Calculated properties

| Crystal | Symmetry | Case | Method | Remark | Result | expt. |
|---|---|---|---|---|---|---|
| AlCrLa3S7 | P6_3 | neutral vacant S site (site 3 of 3), 24-atom supercell | r2SCAN | - | total spin moment per cell 8 Bohr magnetons; largest local magnetic moment (spin contribution) 3.543 Bohr magnetons | - |
| cubic rubidium magnesium chloride | - | Sb on the Mg site, sublattice concentration 1/7 | r2SCAN+rVV10 | - | total spin moment per cell 1 Bohr magnetons; largest local magnetic moment (spin contribution) 0.447 Bohr magnetons | - |
| MgZn7S5Se3 | P3m1 | Te substituting for S (site 5 of 5), 1 in 15 | PBEsol | - | substitution energy 1.07 eV | - |
| Sb2SnTe4 | R-3m | W on the Sb site, sublattice concentration 1/8 | r2SCAN+rVV10 | - | total spin moment per cell 3 Bohr magnetons; largest local magnetic moment (spin contribution) 2.009 Bohr magnetons | - |
| CrGaV6 | Pm-3 | - | PBEsol | - | electronic density of states near the Fermi level (within about 0.4 eV) 1.044 states/eV per atom; modulus of rigidity (Hill average) 84.45 GPa; aggregate Young's modulus Y (VRH) 222.3 GPa; elastic stiffness constant C11 333.7 GPa; elastic stiffness constant C12 135.0 GPa; elastic stiffness constant C44 75.76 GPa | - |
| Ag2CaF8Zn(010) surface | C2/m | 10.3 Å thick | HSE03 | doubtful: it includes the strain energy of another functional's geometry | surface energy σ 0.20 J/m2 | - |
| ZnSe | P42/mnm | (101) surface, 10.4 Å film | HSE06 | - | calculated energy band gap 2.95 eV | bulk ZnSe (F-43m): band gap = 2.69 eV |
| CoPtSe4 | - | 2D form | r2SCAN | - | electronic density of states near the Fermi level (within about 0.4 eV) 0.739 states/eV per atom | - |